{"formula": "Pd2NiSb6", "sg": "P-31m", "case": "(10-10) surface, 11.4 Å film", "xc": "MACE-MPA-0 (machine-learned potential)", "surface formation energy [J m-2]": 0.6}